{"formula": "CuCl2(001)", "case": "reaction Cu* + 2 Cl* + 2 CNCH3(g) → Cu vacancy + CuCl2(CNCH3)2(g) at a top Cu atom (originally bonded to 4 Cl), 1.67 nm² cell", "xc": "rev-vdW-DF2//r2SCAN+rVV10", "remark": "not checked against measurements; a lower magnetic state may exist; its electronic state is in doubt", "ΔE_overall per atom removed [eV]": 0.86}
{"formula": "HfO2(-111) (monoclinic, fluorinated surface, 18.3 F/nm²)", "case": "reaction Hf* + 4 F* + 2 H2O(g) → Hf vacancy + HfF2(OH)2(g) + 2 HF(g) at a top Hf atom (originally bonded to 6 F; already out on the surface, 6.3 Å from its lattice site), after surface restructuring, in a cell of 1.31 nm²", "xc": "HSE06-D3(BJ)//r2SCAN+rVV10", "remark": "r2SCAN+rVV10 missed its lab check on which materials etch; the surface has many rebuilt forms, and lower ones may exist; the surface is metastable, as it has a lower form", "ΔE_overall per atom removed [eV]": 3.42}
{"formula": "β-ZrF4(100) with one added ZrF4 unit", "case": "reaction Zr* + 4 F* + 3 HCOOH(g) → ZrF(HCOO)3(g) + 3 HF(g) at the added Zr atom (originally bonded to 6 F), 1.54 nm² supercell", "xc": "HSE06-D3(BJ)//r2SCAN+rVV10", "remark": "r2SCAN+rVV10 missed its lab check on which materials etch", "ΔE_overall per atom removed [eV]": 2.24}
{"formula": "periodic bulk crystal of GaF3", "sg": "R-3c", "case": "etch reaction GaF3(s) + 2 C2H6(g) → GaF(C2H5)2(g) + 2 HF(g)", "xc": "rev-vdW-DF2//r2SCAN+rVV10", "remark": "only r2SCAN+rVV10 has a lab check's verdict", "ΔE_overall per atom removed [eV]": 3.80}
{"formula": "LiF(100)", "case": "reaction Li* + F* + THF(g) → Li vacancy + LiF(THF)(g) at a top Li atom (originally bonded to 5 F), 1.18 nm² cell", "xc": "rev-vdW-DF2//r2SCAN+rVV10", "remark": "not checked against measurements", "ΔE_overall per atom removed [eV]": 2.94}
{"formula": "ZnF2(101)", "case": "reaction Zn* + 2 F* + 2 Al(CH3)3(g) → Zn vacancy + Zn(CH3)2(g) + 2 AlF(CH3)2(g) at a top Zn atom (originally bonded to 5 F), 1.32 nm² supercell", "xc": "rev-vdW-DF2//r2SCAN+rVV10", "remark": "r2SCAN+rVV10 missed its lab check on which materials etch", "ΔE_overall per atom removed [eV]": 0.47}
{"formula": "periodic bulk crystal of CoO", "sg": "Fm-3m", "case": "etch reaction CoO(s) + 2 H(Me2amd)(g) → Co(Me2amd)2(g) + H2O(g) (Me2amd = N,N'-dimethylacetamidinate)", "xc": "rev-vdW-DF2//r2SCAN+rVV10", "remark": "only r2SCAN+rVV10 has a lab check's verdict; another spin state is close in energy", "ΔE_overall per atom removed [eV]": 0.53}
{"formula": "ScF3(100) surface at a six-coordinate site", "case": "reaction Sc* + 3 F* + 2 HNMe2(g) → Sc vacancy + ScF(NMe2)2(g) + 2 HF(g) at a top Sc atom (originally bonded to 6 F), 1.62 nm² supercell", "xc": "r2SCAN+rVV10", "remark": "this method missed its lab check on which materials etch; includes a rearrangement of the surface; the vacancy's form may be peculiar to r2SCAN+rVV10", "ΔE_overall per atom removed [eV]": 7.18}
{"formula": "bulk MgF2", "sg": "P42/mnm", "case": "etch reaction MgF2(s) + 2 H(Me2amd)(g) → Mg(Me2amd)2(g) + 2 HF(g) (Me2amd = N,N'-dimethylacetamidinate)", "xc": "HSE06-D3(BJ)//r2SCAN+rVV10", "remark": "only r2SCAN+rVV10 has a lab check's verdict", "ΔE_overall per atom removed [eV]": 4.31}